{"compound": "amorphous Al2O3 with 7.2 OH/nm²", "system": "reaction O-H* + MoO2Cl2 → O-MoO2Cl* + HCl at a full inhibitor layer of methanethiol (bound by MeSH + OH* → CH3S* + H2O; 4.5 per nm²), less one molecule per cell,, 1.11 nm² cell, gas at 10 Pa", "method": "transition-state theory on HSE06-D3(BJ)//r2SCAN+rVV10", "remark": "not checked against measurements; an unconfirmed saddle; one patch of a glass that a learned potential made; the separated products may be too high; the slab has a lower form; with estimated vibrations", "log10(net TOF / s⁻¹) at 250 °C, without competing reactions": -2.1, "log10(net TOF / s⁻¹) at 400 °C, without competing reactions": -1.4, "log10(net TOF / s⁻¹) at 550 °C, without competing reactions": -1.4}
{"compound": "a free-standing (001) film of 8 cation layers cut from monoclinic (P21/c) Hf0.5Zr0.5O2", "system": "Hf and Zr in alternate planes, in-plane lattice relaxed, with areas as cut, bare", "method": "r2SCAN+rVV10", "remark": "not checked against measurements", "avg. O bond length (O CN = 2, lower-E_vac side) [Å]": 2.01, "average QTAIM atomic charge of O coordinated to 2 cations at the surface with the lower vacuum level [e]": -1.26, "avg. O bond length (O CN = 3, lower-E_vac side) [Å]": 2.07, "average QTAIM atomic charge of O coordinated to 3 cations at the surface with the lower vacuum level [e]": -1.30, "avg. O bond length (O CN = 4, lower-E_vac side) [Å]": 2.23, "average QTAIM atomic charge of O coordinated to 4 cations at the surface with the lower vacuum level [e]": -1.37}
{"compound": "PH3 adsorbate on hydroxylated hexagonal wurtzite ZnO(10-10) with surface densities of 3.0 nm⁻² terminal OH, 3.0 nm⁻² bridging OH and 3.0 nm⁻² H2O", "system": "coverage 0.75 per nm², intact", "method": "r2SCAN+rVV10", "net Bader charge of the adsorbate [e]": 0.03, "adsorption-induced vacuum level shift [eV]": -0.13}
{"compound": "a-InGaZnO4", "system": "O atom (bonded to 4 Zn; 3.18 Å from the defect) at an O vacancy (charge 0; the missing O was bonded to 2 In and 2 Zn; nearest metals In at 1.7 Å, Zn at 1.8 Å, In at 2.4 Å, Ga at 3.0 Å and Zn at 3.5 Å)", "method": "HSE06 on r2SCAN geometries", "remark": "such values missed their lab check; a learned potential made the glass; includes a lasting rearrangement of the glass", "nuclear quadrupole coupling constant C_Q of ¹⁷O [MHz]": 2.56}
{"compound": "Al2SiO5 (amorphous)", "system": "one He atom, at one cell's lowest site, centred 2.55 Å from the nearest atom of the undisturbed glass, closest contact He to O 2.58 Å, at rest", "method": "r2SCAN+rVV10", "remark": "a learned potential made the glass", "highest harmonic vibrational wavenumber of the guest in the rigid glass [cm-1]": 290, "2nd highest harmonic frequency of the guest (host atoms fixed) [cm-1]": 210, "ω_harm of the guest (3rd highest mode, fixed host) [cm-1]": 150}
{"compound": "[YCl(OH)(H2O)6]⁺(aq)", "system": "dodecahedral, singlet", "method": "ωB97M-V/SMD//B3LYP-D4 with 12 explicit outer waters", "remark": "a species may have a lower form", "total charge on the outer waters from IAO population analysis [e]": 0.27}
{"compound": "bare C54-TiSi2(001)", "system": "reaction Hf(NMe2)4 → C8H23HfN4* + H* (by C-H scission; Hf(NMe2)4 = tetrakis(dimethylamido)hafnium) at a full inhibitor layer of acetylacetone (enol) (bound by Hacac → C5H7O2* + H*; 2.6 per nm²), 1.57 nm² cell, gas at 10 Pa", "method": "transition-state theory on optB88-vdW//r2SCAN+rVV10", "remark": "not checked against measurements; the slab has a lower form; with estimated vibrations", "Arrhenius activation energy referenced to the adsorbed state at 250 °C [eV]": 1.72, "base-10 logarithm of the unimolecular rate constant from the adsorbed state in s⁻¹ at 250 °C": -8.5, "log10 of the reactive sticking probability at 250 °C": -20.3}
{"compound": "bare monoclinic-phase HfO2 (001) substrate", "system": "C atom (in C3H9Si; bonded to 3 H and Si; one of 3 alike) of reacted SiMe3Cl (split into C3H9Si (on O) and Cl (on Hf)), coverage 0.95 per nm²", "method": "HSE06 ΔSCF on r2SCAN+rVV10 geometries", "remark": "not checked against measurements; the surface is metastable, as it has a lower form; other products may be lower", "core-level shift (CLS) of C 1s relative to the C atom with 3 H and one Si as nearest neighbors in the free Me3SiCl molecule [eV]": -0.82}
{"compound": "scission of surface-bound RhCl(CO)2 into surface-bound RhCl(CO) and CO on Rh(111) predosed with Si to 9.9 atoms/nm²", "system": "1.01 nm² cell", "method": "harmonic transition-state theory on rev-vdW-DF2", "remark": "this method missed its lab check on clean surfaces' barriers; may be too fast, as any rise to the separated fragments isn't counted", "log10 of the probability of reaction per surface impingement from the gas at 300 °C": 0.0}
{"compound": "Mo(NH2)Cl2 adsorbed on Mo/N-terminated β-Mo2N(001)", "method": "rev-vdW-DF2", "remark": "some starts fell apart, so it may be short-lived", "net Bader charge of the adsorbate [e]": -0.90, "ΔWF on adsorption, 1.08 nm² per adsorbate [eV]": 0.04, "ω_max of the adsorbate (harmonic) [cm-1]": 3408}
{"compound": "tantalum mononitride (TaN)", "space_group": "P-62m", "system": "neutral N monovacancy, removed N referred to the pure element", "method": "r2SCAN", "remark": "not checked against measurements", "defect formation energy [eV]": 3.72}
{"compound": "ZrO2:Mg (6.25 cat%) in the monoclinic P21/c phase with compensating V_O on 3.12% of sites", "system": "stress-free, one quasi-random Zr30Mg2O62 cell", "method": "PBEsol", "remark": "not checked against measurements", "orientationally averaged ε∞": 5.13}
{"compound": "single Mg atom on free-standing monolayer 1H-WSe2 with a single W vacancy", "system": "where it lands from above", "method": "r2SCAN+rVV10", "remark": "this method missed its lab check", "height above the mid-plane of the sheet [Å]": 0.00}
{"compound": "zinc-blende SiGe", "space_group": "F-43m", "system": "B on Ge's site next to interstitial H, an ordered alloy, charge -1, spin 1/2, about C3v symmetry, nucleus: Si with 1 B at 2.05 Å and 3 Ge at 2.40 to 2.44 Å, 4.05 Å from the atom with the most spin, mean of 3 alike", "method": "DD-PBE0 on HSE06 geometries", "remark": "this charge is never the stable one; probably depends on the cell's size; the isotropic part lacks core polarization", "isotropic hyperfine constant a(²⁹Si) [MHz]": 6.14, "A_dip(²⁹Si) (A∥ = A_iso + 2A_dip) [MHz]": -0.52}
{"compound": "interstitial O near the interface of amorphous HfO2 on amorphous InGaZnO4", "system": "3.9 Å into the amorphous HfO2 from interface 1, bonded to 3 Hf + 1 O at charge +2, bonded to 3 Hf at charge -2", "method": "HSE06", "remark": "one site in one model; the glass itself may hold the carrier; includes a wider rearrangement of the stack; the defect moves or rebonds away from this site; not converged with the cell's size; its depth differs with its charge; this method missed its lab check; includes rebonding", "mass-weighted distortion ΔQ (+1/-2) [amu^½ Å]": 50.6}
{"compound": "Si(111):Cl (1 Cl on each outermost Si)", "system": "recoil ejection of Cl from the surface, kick 25° from the outward normal at a random open azimuth to the Cl atom, which has 1 Cl-Si bond to the surface and is outermost, 1.15 nm² cell at 0 K, one trajectory after a recoil of 5.496 eV", "method": "r2SCAN molecular dynamics", "Cl height change z(11.62 fs) − z(0) [Å]": 0.54, "Cl height change z(23.69 fs) − z(0) [Å]": 1.01, "Cl height change z(41.23 fs) − z(0) [Å]": 1.53, "Cl height change z(63.87 fs) − z(0) [Å]": 2.04, "Cl height change z(89.97 fs) − z(0) [Å]": 2.54, "Cl height change z(117.18 fs) − z(0) [Å]": 3.04}
{"compound": "gaseous SbO2Cl", "system": "name: chlorodioxoantimony", "method": "binary-encounter-Bethe (BEB) theory on Hartree-Fock orbitals with an ωB97M-V threshold", "remark": "not checked against measurements", "total cross section for ionization by electron impact at 100 eV [Å²]": 8.69, "total cross section for ionization by electron impact at 200 eV [Å²]": 7.14, "total cross section for ionization by electron impact at 500 eV [Å²]": 4.30, "total cross section for ionization by electron impact at 1000 eV [Å²]": 2.63}
{"compound": "Mo(110) (clean surface)", "system": "reaction BuSH → C4H9S* + H* (BuSH = butanethiol), 1.12 nm² cell", "method": "RPBE//r2SCAN+rVV10", "remark": "not checked against measurements", "adsorbed-product state energy with respect to the isolated reactants [eV]": -2.24}
{"compound": "amorphous In-Ga-Zn-O (In:Ga:Zn = 2:1:3)", "system": "36 Zn atoms, defect-free, quenched sample 1", "method": "r2SCAN", "remark": "not checked against measurements; a learned potential made the glass", "site-to-site standard deviation of the initial-state zinc 1s core-level shift [eV]": 0.38, "minimum initial-state Zn 1s binding energy shift relative to the mean [eV]": -0.83, "maximum initial-state Zn 1s binding-energy shift relative to the mean over these atoms [eV]": 1.25}
{"compound": "gas-phase reaction Ge(MeCp)2 → Ge(MeCp) + MeCp", "method": "PBE0-D3(BJ)", "min. d(Ge-C) to the dissociating ligand, reactant structure [Å]": 2.345, "longest Ge-C(leaving ligand) distance in the reactant geometry [Å]": 2.728, "total WMBO to the leaving ligand": 1.05, "Bader charge of the leaving ligand in the reactant [e]": -0.44, "De to unrelaxed fragments [kJ mol⁻¹]": 310}
{"compound": "the gas-phase dissociative ionization e⁻ + SiCl3(OAc) → SiCl2(OAc) + Cl⁺ + 2 e⁻", "method": "PBE0-D3(BJ)//ωB97X-D3(BJ)", "remark": "not checked against measurements", "thermochemical threshold at 0 K [eV]": 17.61}
{"compound": "Ta at the (11-22)[1-100] symmetric tilt grain boundary in hcp Ru", "system": "one solute atom per 0.95 nm²", "method": "r2SCAN", "remark": "not checked against measurements; the host has moments that may be an artifact", "ΔE_seg,FS from substitutional bulk Ru, solute in as-cleaved position, negative if bound [eV]": -0.14}
{"compound": "the gas-phase abstraction Zn(C2H5)2 + OH → Zn(C2H4)(C2H5) + H2O", "method": "ωB97X-D3(BJ)", "S(TS) − S(separated reactants) at 298 K and 1 bar on the doublet spin surface [J/(mol K)]": -143.7, "ZPE(TS) − ΣZPE(isolated reactants) for the doublet path [kJ mol⁻¹]": -5.8}
{"compound": "the reaction SiH2CH2CHCH2* → CH2CHCH2* + SiH2* on Ni-terminated δ-Ni2Si(100) (axes b < a < c)", "method": "optB88-vdW//rev-vdW-DF2", "remark": "not checked against measurements", "ΔEr (each adsorbed species calculated separately) [eV]": 0.45}
{"compound": "reaction ScCp2Cl* + H* → ScCpCl* + CpH* on Sc/Si-terminated ScSi(010) (axes c < a < b)", "method": "harmonic transition-state theory on rev-vdW-DF2", "remark": "this method missed its lab check on barriers; the saddle is only one stage's, and another may be higher; DFT didn't follow the whole path", "log10 of the forward reaction rate per site in s⁻¹ at unit coverages and 200 °C": -0.7, "log10 of the forward reaction rate per site in s⁻¹ at unit coverages and 300 °C": 1.8, "log10 of the forward reaction rate per site in s⁻¹ at unit coverages and 400 °C": 3.5}
{"compound": "gaseous PtH2Cl2(CO)", "method": "ωB97X-D3(BJ)", "remark": "a species has a lower, rearranged form", "molecular dipole moment [D]": 2.16}
{"compound": "an intermediate of the gas-phase ligand exchange Ir(acac)(CO)2 + Al(CH3)2Cl → IrCl(CO)2 + Al(acac)(CH3)2", "system": "singlet, with both the old and the new bonds; acac: acetylacetonate", "method": "r2SCAN-D4//ωB97X-D3(BJ)", "remark": "not checked against measurements", "enthalpy change from the free reactants at 298 K [kJ mol⁻¹]": -78.9}
{"compound": "polar orthorhombic (Pca21) HfO2 with Sc on 6.25% of the cation sites and F on 3.12% of the anion sites", "system": "stress-free, one quasi-random Hf30Sc2O62F2 cell, lowest unconstrained path found for polarization reversal in 32 formula units", "method": "HSE06 on r2SCAN+rVV10 geometries", "calculated energy gap (at the transition state) [eV]": 6.04}
{"compound": "amorphous In-Ga-Zn-O (In:Ga:Zn = 3:2:1)", "system": "In atom (neighbours O at 2.05, 2.06, 2.07 and 2.08 Å; nearest metal Ga at 3.31 Å; 4.29 Å from the defect) at an O vacancy (charge +1; the missing O was bonded to 3 In; nearest metals In at 2.1 Å, In at 2.4 Å, In at 3.2 Å, In at 3.3 Å and Ga at 3.5 Å)", "method": "HSE06 on r2SCAN geometries", "remark": "a learned potential made the glass; it may ionize in a larger cell; this form is never the stable one in HSE06", "s contribution to the local spin moment in the PAW sphere [electrons]": 0.012, "np↑ − np↓ within the atomic PAW sphere [electrons]": 0.003, "net spin of d character in the atom's projector augmented-wave sphere [electrons]": 0.000}
{"compound": "amorphous InGaO_x (In/Ga = 1/1)", "system": "O atom (bonded to 3 In; 3.91 Å from the defect) at an O vacancy holding two H (charge 0; as two H on metals; the missing O was bonded to 2 In and 1 Ga; nearest metals Ga at 1.9 Å, In at 2.1 Å, In at 2.2 Å, Ga at 3.6 Å and In at 3.7 Å)", "method": "HSE06 on r2SCAN geometries", "remark": "such values missed their lab check; a learned potential made the glass", "nuclear quadrupole coupling constant C_Q of ¹⁷O [MHz]": 6.24}
{"compound": "amorphous SiO2 with 4.1 OH/nm²", "system": "reaction O-[C4H12NSi]* + Hf(NEtMe)4 → O-Hf(NEtMe)3* + [C4H12NSi]NEtMe (Hf(NEtMe)4 = tetrakis(ethylmethylamido)hafnium) at a full inhibitor layer of bis(dimethylamino)dimethylsilane (bound by SiMe2(NMe2)2 + H* → SiC4H12N* + C2H7N; 2.1 per nm²), 1.45 nm² cell", "method": "ωB97M-V//r2SCAN+rVV10", "remark": "not checked against measurements; one patch of a glass that a learned potential made; the slab has a lower form", "adsorbed-product state energy with respect to the isolated reactants [eV]": -0.21}
{"compound": "SiO surface species on a Mo5Si3(110) slab with silicon termination", "method": "optB88-vdW//rev-vdW-DF2", "remark": "the same calculation in rev-vdW-DF2 missed its lab check on binding energies", "harmonic-oscillator adsorption free energy at 10 Pa, 200 °C [eV]": -1.00, "harmonic-oscillator adsorption free energy at 10 Pa, 300 °C [eV]": -0.75, "harmonic-oscillator adsorption free energy at 10 Pa, 400 °C [eV]": -0.50}